Computed values

trigonal K3NaCr2O8, Br-for-O substitution (BrO) (2-fold site), doped with 12.5% bromine by DFT-PBEsol -> avg. dopant–NN distance 2.333 Å, lattice volume change on a per-atom basis 14.34 %
m-hafnium(IV) oxide, neutral H interstitial (H_{i}), supercell of 24 atoms, under hafnium-rich conditions by DFT-PBEsol -> formation enthalpy 2.41 eV